We ran HSE06-D3(BJ)//r2SCAN+rVV10 on the reaction NH3(g) → NH2* + H* (dissociative adsorption; NH2 goes to the Ge atom and H to the Sn atom) at the two atoms of one dimer (bare Ge and bare Sn) on bare Ge(001)-2×1 surface (slab model with a 2.56 nm² lateral cell) (remark: r2SCAN+rVV10 missed its lab check on barriers) and found that its activation barrier (from the adsorbed state) is 1.89 eV, its transition-state energy (relative to the separated reactants) is 0.67 eV and its reverse barrier is 1.20 eV.

We ran r2SCAN+rVV10 on the etch step (*Ge)GeF3 + H2O(g) → *GeH + GeF3(OH)(g) (H2O breaking the last Ge-Ge back bond; once the site has reacted with 2 F2) on (2×1)-reconstructed Ge(100) surface with each dimer atom capped by a single F (simulation box with 1.28 nm² in-plane area) (remark: this method missed its lab check on barriers; a barrierless path may exist; a higher saddle may lie on the way; other bonds change too; the saddle covers only a later part of the step) and found that its activation barrier (from the adsorbed state) is 1.66 eV and its transition-state energy (relative to the separated reactants) is 0.70 eV.

When the etch step (*Si)2SiF2 + Cl(g) → (*Si)SiClF2 + *Si• (Cl• breaking the Si-Si back bond; once the site has reacted with 1 F2) on Si(111), with one F on each top Si atom (1.15 nm² cell) is calculated with r2SCAN+rVV10 (remark: this method missed its lab check on barriers; an adsorbed atom starts beneath the surface; no saddle was found; semilocal DFT tends to lower or remove radicals' barriers), the activation barrier (from the start of the path) is 0.00 eV.

When the reaction Ge-Se + CH3OH → Ge-OCH3 + H-Se of one molecule with one Ge-Se bond in amorphous GeSe (at the bond with the lowest transition state found) is calculated with PBE0-D3(BJ) on r2SCAN+rVV10 geometries (remark: barely checked against measurements; a learned potential made the glass; probably about 0.2 eV too low, to judge by coupled cluster on molecules; a higher saddle may lie on the way), the activation barrier (from the molecule's lowest state beside the bond) is 1.32 eV.